DFT results

Within r2SCAN on HSE06 geometries, Ir incorporated on the Zr sublattice in monoclinic zirconium oxide in P2₁/c (charge +1, spin 1, about C1 symmetry, nucleus: Zr with 7 O at 2.04 to 2.27 Å, 3.21 Å from the atom with the most spin) (remark: hardly checked against measurements for such a metal; the ground state is unsure; the isotropic part lacks core polarization; in a test radical the isotropic part was over 25% off the all-electron value) is found to have an axial ⁹¹Zr hyperfine coupling b (A∥ = a + 2b) of -1.48 MHz.